Compound	Case	Theory	Remark	Result
amorphous In-Ga-Zn-O (In:Ga:Zn = 4:1:1)	In atom (bonded to 5 O at 2.03 to 2.18 Å), defect-free, quenched sample 4	r2SCAN with semicore states	such values missed their lab check, which had only other elements; a learned potential made the glass	¹¹⁵In quadrupolar coupling constant C_Q 206 MHz
amorphous In-Ga-Zn oxide (In:Ga:Zn = 4:2:3)	In atom (bonded to 4 O; to 5 O without the defect; 3.92 Å from the defect) at an O vacancy (charge +2; the missing O was bonded to 2 In, 1 Ga and 1 Zn; nearest metals Zn at 1.8 Å, Ga at 2.5 Å, In at 2.6 Å, In at 2.7 Å and Zn at 3.5 Å)	r2SCAN	such values missed their lab check, which had only other elements; a learned potential made the glass; the structure isn't a minimum in HSE06	¹¹⁵In quadrupolar coupling constant C_Q -359 MHz; EFG asymmetry parameter η 0.31
amorphous In-Ga-Zn-O (In:Ga:Zn = 3:2:1)	In atom (bonded to 5 O at 2.00 to 2.20 Å), defect-free, quenched sample 1	LAK on r2SCAN geometries	such values missed their lab check, which had only other elements; a learned potential made the glass	¹¹⁵In quadrupolar coupling constant C_Q -147 MHz
amorphous In-Ga-Zn-O (In:Ga:Zn = 5:1:6)	In atom (bonded to 6 O at 2.13 to 2.27 Å) (the higher in coupling of 2 such), defect-free, quenched sample 1	LAK on r2SCAN geometries	such values missed their lab check, which had only other elements; a learned potential made the glass	¹¹⁵In quadrupolar coupling constant C_Q 70 MHz
amorphous In-Ga-Zn oxide (In:Ga:Zn = 1:2:1)	In atom (bonded to 6 O; 3.21 Å from the defect) at interstitial H (charge -1; as H on metal; nearest metals In at 1.8 Å, In at 2.6 Å, In at 3.2 Å, In at 3.4 Å and Ga at 3.4 Å)	r2SCAN	such values missed their lab check, which had only other elements; a learned potential made the glass; usually not the lowest form at this charge; the sign means little, as η is near 1	¹¹⁵In quadrupolar coupling constant C_Q -185 MHz; EFG asymmetry parameter η 1
amorphous InGaZnO4	In atom (neighbours O at 2.07, 2.09, 2.19, 2.20 and 2.21 Å; nearest metal In at 3.23 Å; 2.36 Å from the defect) at an O vacancy (charge +2; the missing O was bonded to 1 In, 2 Ga and 1 Zn; nearest metals Ga at 2.3 Å, In at 2.4 Å, Ga at 2.5 Å, Ga at 2.8 Å and Zn at 2.9 Å)	LAK on r2SCAN geometries	such values missed their lab check, which had only other elements; a learned potential made the glass	¹¹⁵In quadrupolar coupling constant C_Q 291 MHz; EFG asymmetry parameter η 0.21
amorphous In-Ga-Zn-O (In:Ga:Zn = 3:1:1)	In atom (bonded to 6 O at 2.06 to 2.51 Å), defect-free, quenched sample 2	LAK on r2SCAN geometries	such values missed their lab check, which had only other elements; a learned potential made the glass	¹¹⁵In quadrupolar coupling constant C_Q -287 MHz
a-InGaO (In:Ga = 1:5)	In atom (bonded to 6 O; 3.87 Å from the defect) at interstitial H (charge -1; as H on metal; nearest metals Ga at 1.6 Å, In at 2.5 Å, Ga at 3.0 Å, Ga at 3.2 Å and Ga at 3.5 Å)	LAK on r2SCAN geometries	such values missed their lab check, which had only other elements; a learned potential made the glass; usually not the lowest form at this charge	¹¹⁵In quadrupolar coupling constant C_Q 153 MHz
amorphous In-Ga-Zn oxide (In:Ga:Zn = 2:1:1)	In atom (bonded to 5 O; 2.94 Å from the defect) at an O vacancy holding two H (charge +2; as one H on metal and a hydroxyl; the missing O was bonded to 1 In, 1 Ga and 1 Zn; nearest metals Ga at 1.8 Å, Zn at 2.1 Å, In at 2.1 Å, Ga at 3.0 Å and Zn at 3.6 Å)	r2SCAN	such values missed their lab check, which had only other elements; a learned potential made the glass; includes a lasting rearrangement of the glass	¹¹⁵In quadrupolar coupling constant C_Q -245 MHz; EFG asymmetry parameter η 0.61
amorphous In-Ga-Zn-O (In:Ga:Zn = 2:2:1)	In atom (bonded to 6 O at 2.09 to 2.43 Å), defect-free, quenched sample 2	r2SCAN with semicore states	such values missed their lab check, which had only other elements; a learned potential made the glass; the sign means little, as η is near 1	¹¹⁵In quadrupolar coupling constant C_Q 177 MHz
amorphous In-Ga-Zn oxide (In:Ga:Zn = 1:1:2)	In atom (neighbours O at 2.05, 2.19, 2.23, 2.24 and 2.37 Å; H at 1.78 Å; nearest metal Zn at 3.14 Å; 1.78 Å from the defect) at interstitial H (charge -1; as H on metal; nearest metals In at 1.8 Å, In at 2.0 Å, In at 2.9 Å, Zn at 3.0 Å and Zn at 3.0 Å)	r2SCAN	such values missed their lab check, which had only other elements; a learned potential made the glass; usually not the lowest form at this charge; includes a lasting rearrangement of the glass	¹¹⁵In quadrupolar coupling constant C_Q -342 MHz; EFG asymmetry parameter η 0.47
a-InZnO (In:Zn = 5:1)	In atom (neighbours O at 2.11, 2.14, 2.17, 2.17 and 2.30 Å; nearest metal Zn at 3.00 Å; 2.15 Å from the defect) at an O vacancy (charge +2; the missing O was bonded to 4 In; nearest metals In at 2.1 Å, In at 2.2 Å, In at 2.4 Å, In at 2.8 Å and In at 3.6 Å)	LAK on r2SCAN geometries	such values missed their lab check, which had only other elements; a learned potential made the glass	¹¹⁵In quadrupolar coupling constant C_Q 277 MHz; EFG asymmetry parameter η 0.65
amorphous In-Ga-Zn-O (In:Ga:Zn = 1:3:2)	In atom (bonded to 5 O; 2.88 Å from the defect) at interstitial H (charge -1; as a hydroxyl; nearest metals Ga at 2.4 Å, Ga at 2.5 Å, Zn at 2.6 Å, Zn at 2.7 Å and In at 2.8 Å)	r2SCAN	such values missed their lab check, which had only other elements; a learned potential made the glass; metals trap two of the electrons, and in HSE06 such forms are almost never as stable as charge +1	¹¹⁵In quadrupolar coupling constant C_Q 80 MHz; EFG asymmetry parameter η 0.79
amorphous In-Ga-Zn-O (In:Ga:Zn = 1:4:1)	In atom (bonded to 6 O; 2.23 Å from the defect) at an O vacancy (charge 0; the missing O was bonded to 1 In and 2 Ga; nearest metals Ga at 1.3 Å, Ga at 1.6 Å, In at 2.2 Å, In at 3.4 Å and Ga at 3.4 Å)	HSE06 on r2SCAN geometries	such values missed their lab check, which had only other elements; a learned potential made the glass	¹¹⁵In quadrupolar coupling constant C_Q 196 MHz
amorphous In-Ga-Zn oxide (In:Ga:Zn = 3:1:2)	In atom (bonded to 6 O at 2.14 to 2.37 Å), defect-free, quenched sample 5	r2SCAN	such values missed their lab check, which had only other elements; a learned potential made the glass; the sign means little, as η is near 1	¹¹⁵In quadrupolar coupling constant C_Q -183 MHz; EFG asymmetry parameter η 0.94
amorphous In-Ga-Zn-O (In:Ga:Zn = 5:1:3)	In atom (bonded to 6 O; 3.91 Å from the defect) at interstitial H (charge +1; as a hydroxyl; nearest metals In at 2.3 Å, In at 2.5 Å, In at 2.6 Å, Ga at 2.6 Å and In at 3.2 Å)	LAK on r2SCAN geometries	such values missed their lab check, which had only other elements; a learned potential made the glass	¹¹⁵In quadrupolar coupling constant C_Q -101 MHz
amorphous In-Ga-Zn oxide (In:Ga:Zn = 2:3:1)	In atom (bonded to 6 O; to 5 O without the defect; 2.76 Å from the defect) at interstitial H (charge -1; as a hydroxyl; nearest metals Zn at 2.5 Å, Ga at 2.6 Å, In at 2.8 Å, In at 2.9 Å and In at 3.0 Å)	r2SCAN	such values missed their lab check, which had only other elements; a learned potential made the glass; metals trap two of the electrons, and in HSE06 such forms are almost never as stable as charge +1; includes a lasting rearrangement of the glass	¹¹⁵In quadrupolar coupling constant C_Q -112 MHz; EFG asymmetry parameter η 0.53
amorphous In-Ga-Zn oxide (In:Ga:Zn = 1:1:4)	In atom (bonded to 5 O; 3.78 Å from the defect) at an O vacancy (charge 0; the missing O was bonded to 1 In, 1 Ga and 1 Zn; nearest metals In at 1.9 Å, Zn at 2.0 Å, Ga at 2.0 Å, Zn at 3.2 Å and Zn at 3.3 Å)	r2SCAN	such values missed their lab check, which had only other elements; a learned potential made the glass; it may ionize in a larger cell	¹¹⁵In quadrupolar coupling constant C_Q 324 MHz; EFG asymmetry parameter η 0.35
amorphous In-Ga-Zn-O (In:Ga:Zn = 10:1:1)	In atom (bonded to 5 O at 2.10 to 2.23 Å), defect-free, quenched sample 4	r2SCAN with semicore states	such values missed their lab check, which had only other elements; a learned potential made the glass	¹¹⁵In quadrupolar coupling constant C_Q -168 MHz
amorphous In-Ga-Zn-O (In:Ga:Zn = 2:1:2)	In atom (bonded to 6 O; 3.63 Å from the defect) at interstitial H (charge -1; as H on metal; nearest metals Ga at 1.6 Å, Ga at 2.1 Å, Zn at 2.9 Å, Ga at 3.2 Å and Ga at 3.2 Å)	LAK on r2SCAN geometries	such values missed their lab check, which had only other elements; a learned potential made the glass; usually not the lowest form at this charge	¹¹⁵In quadrupolar coupling constant C_Q -109 MHz
a-InZnO (In:Zn = 1:1)	In atom (bonded to 4 O and 1 H; to 5 O without the defect; 1.79 Å from the defect) at interstitial H (charge -1; as H on metal; nearest metals Zn at 1.7 Å, In at 1.8 Å, Zn at 2.7 Å, Zn at 2.8 Å and Zn at 2.8 Å)	LAK on r2SCAN geometries	such values missed their lab check, which had only other elements; a learned potential made the glass; usually not the lowest form at this charge	¹¹⁵In quadrupolar coupling constant C_Q 318 MHz
amorphous In-Zn oxide (In:Zn = 2:1)	In atom (bonded to 5 O and 1 H; to 5 O without the defect; 1.92 Å from the defect) at interstitial H (charge -1; as H on metal; nearest metals In at 1.8 Å, In at 1.9 Å, Zn at 2.9 Å, In at 3.0 Å and Zn at 3.4 Å)	HSE06 on r2SCAN geometries	such values missed their lab check, which had only other elements; a learned potential made the glass; usually not the lowest form at this charge	¹¹⁵In quadrupolar coupling constant C_Q 67 MHz
a-InZnO (In:Zn = 1:2)	In atom (with a share of the trapped electrons; neighbours O at 2.20, 2.21 and 2.23 Å; H at 2.44 Å; nearest metal In at 2.96 Å; 1.91 Å from the defect) at an O vacancy holding one H (charge -1; as H on metal; the missing O was bonded to 4 In; nearest metals In at 1.9 Å, In at 2.2 Å, In at 2.3 Å, In at 2.7 Å and Zn at 2.9 Å)	LAK on r2SCAN geometries	such values missed their lab check, which had only other elements; a learned potential made the glass; it may ionize in a larger cell; metals trap two of the electrons, and in HSE06 such forms are almost never as stable as charge +1	¹¹⁵In quadrupolar coupling constant C_Q 285 MHz; EFG asymmetry parameter η 0.89
a-InZnO (In:Zn = 1:3)	In atom (bonded to 5 O at 2.00 to 2.25 Å), defect-free, quenched sample 2	r2SCAN with semicore states	such values missed their lab check, which had only other elements; a learned potential made the glass	¹¹⁵In quadrupolar coupling constant C_Q -331 MHz
amorphous In-Ga oxide (In:Ga = 3:1)	In atom (bonded to 5 O at 2.06 to 2.33 Å), defect-free, quenched sample 4	HSE06 on r2SCAN geometries	such values missed their lab check, which had only other elements; a learned potential made the glass	¹¹⁵In quadrupolar coupling constant C_Q 421 MHz
amorphous In2O3	In atom (bonded to 6 O and 1 H; to 6 O without the defect; 2.02 Å from the defect) at interstitial H (charge -1; as H on metal; nearest metals In at 1.8 Å, In at 2.0 Å, In at 2.2 Å, In at 3.0 Å and In at 3.4 Å)	r2SCAN	such values missed their lab check, which had only other elements; a learned potential made the glass; usually not the lowest form at this charge; includes a lasting rearrangement of the glass	¹¹⁵In quadrupolar coupling constant C_Q -252 MHz; EFG asymmetry parameter η 0.65